Calculated properties

Q: What does r2SCAN meta-GGA give for zinc-blende cadmium telluride [F-43m] (pressurized to 1.5 GPa)?
A: The effective mass of electrons is 0.09 m_e.
Experimentally, CdTe (F-43m) at ambient pressure has an electron mass of 0.11 m_e (density-of-states).

Q: What does DFT (PBE) give for potassium peroxide [P6₃/mmc]?
A: The effective mass of electrons is 0.98 m_e.